According to HSE06 on r²SCAN geometries, an O atom (bonded to 3 In; 3.32 Å from the defect) at an O vacancy (charge 0; the missing O was bonded to 4 In; nearest metals In at 2.0 Å, In at 2.1 Å, In at 2.5 Å, In at 2.5 Å and Ga at 3.5 Å) in amorphous InGaZnO<sub>4</sub> with a low mass density of 5.53 g cm⁻³ (remark: such values missed their lab check; a learned potential made the glass) has a ¹⁷O NMR quadrupolar coupling parameter C_Q of 5.46 MHz.